Crystal & Case & Method & Remark & Result \\
\hline
amorphous InGaZnO4 (cooled at 3 K/ps) & O atom (bonded to 1 In, 1 Ga and 2 Zn; 3.09 Å from the defect) at an O vacancy holding one H (charge +1; as H on metal; the missing O was bonded to 1 Ga and 3 Zn; nearest metals Ga at 1.8 Å, Zn at 1.9 Å, Zn at 2.9 Å, Zn at 3.1 Å and Ga at 3.3 Å) & r2SCAN & such values missed their lab check; a learned potential made the glass; includes a lasting rearrangement of the glass & ¹⁷O quadrupolar coupling constant C_Q 2.61 MHz; η (EFG) 0.58 \\
amorphous SiO$_{2}$ film surface with an areal OH density of 4.1/nm² & full inhibitor layer of butyl(dimethylamino)dimethylsilane (bound by SiMe2(nBu)(NMe2) + H* → SiC6H15* + C2H7N), 1.45 nm² surface unit cell, packing density 2.1 molecules/nm² & r2SCAN+rVV10 & one patch of a glass that a learned potential made; the slab has a lower form & vacuum-aligned highest occupied level of the slab -6.60 eV; E$_{LUMO}$ of the slab relative to E$_{vac}$ -1.29 eV \\